| Formula | Case | Theory | Remark | Shortest Ru–Al bond [Å] | Ru-Al bond length (max) [Å] | Lower end of the Ru–Ru bond-length range [Å] | Length of the longest ruthenium–ruthenium bond [Å] | Ru–Cl bond length to the adsorbate [Å] |
|---|---|---|---|---|---|---|---|---|
| pristine RuAl (110) facet | surface Ru atom (bonded to 6 Al and 4 Ru, and to Cl of the adsorbate; level with the adsorbate-free surface's top heavy atom; one of 3 alike) beside reacted WCl5 (split into Cl3W (on Al and Ru) and 2 × Cl (on Al and Ru)), θ = 1.00 nm⁻² | r2SCAN+rVV10 | other products may be lower | 2.52 | 2.72 | 2.90 | 3.05 | 2.47 |